Calculated properties

Crystal	Symmetry	System	Functional	Remark	Minimum anti-site pair energy [eV]
ordered WTe1.5Se0.5	No. 194	elements: metals	r2SCAN+rVV10	-	6.28
NbNiTe2	No. 53	-	r2SCAN+rVV10	another defect is cheaper	2.17
KTaSe2	No. 194	elements: metals	r2SCAN+rVV10	-	7.67
Heusler Co2ZrSn	-	elements: metals	r²SCAN	-	2.88
NaCrSnO4	No. 26	elements: metals	r²SCAN	-	0.04
MgHfO3 (magnesium hafnate)	No. 148	elements: metals	r²SCAN	-	0.49
Ag4Hg3Sn2Se9	P1	-	r2SCAN+rVV10	-	0.09
Li6Zn3N4	No. 164	elements: metals	r²SCAN	-	0.37
Zr3Sb	P42/n	elements: metals	r²SCAN	-	2.98
BaIrGe	No. 129	elements: metals	r²SCAN	-	3.72
Ba3Bi2Al2O3	No. 155	elements: metals	r²SCAN	-	3.59
NbGe2	P6222	elements: metals	PBEsol	-	3.94
InAs	P42/mnm	elements: metals	r²SCAN	-	2.72
KCo2Al9	No. 191	elements: metals	PBEsol	-	3.36
Mg2InSbO6	No. 146	elements: metals	r²SCAN	-	0.37
Li2HgGeSe4	Pna21	elements: metals	r2SCAN+rVV10	-	0.15
Cd3TeSe2	No. 44	elements: metals	HSE06	-	3.90
delafossite CuRhO2	-	elements: metals	r²SCAN	-	1.61
Mo3Si4	I4/mmm	elements: metals	r²SCAN	-	3.81
IrSn4	P3121	elements: metals	r²SCAN	-	2.89
Sr2HgTeO6	P21/c	elements: metals	r²SCAN	-	0.63
CsAgHfSe2S	Pnma	-	r2SCAN+rVV10	another defect is cheaper	1.68
CaPd3O4	No. 223	elements: metals	r²SCAN	-	4.00
FeHfTe	F-43m	elements: metals	r²SCAN	-	3.90
CsYTe4	No. 129	-	r2SCAN+rVV10	-	2.03
Fe2AlB2	No. 127	-	r²SCAN	-	2.33
Co4ZnB4	No. 71	elements: metals	r²SCAN	-	1.73
VCoP	No. 62	-	r²SCAN	-	2.25
K2ZnZrSe3S	Pm	elements: metals	r2SCAN+rVV10	-	1.75
Fe6Ge2B	No. 189	elements: metals	r²SCAN	-	1.43
antiperovskite Mg3SbN	-	elements: metals	r²SCAN	-	6.62
Li2Ni2Mo3O12	P-1	elements: metals	r2SCAN+U	-	0.46